Computed values

We ran DFT (LDA) on tetragonal intermetallic Hf₅Mn₄Cu in P4/mmm, tetragonal and found that its bulk modulus B0 is 173 GPa.

We ran vdW-DF-C09 on hexagonal LiNbS₂ (lithium niobium sulfide) in P6̄m2, hexagonal and found that its bulk modulus B0 is 87 GPa.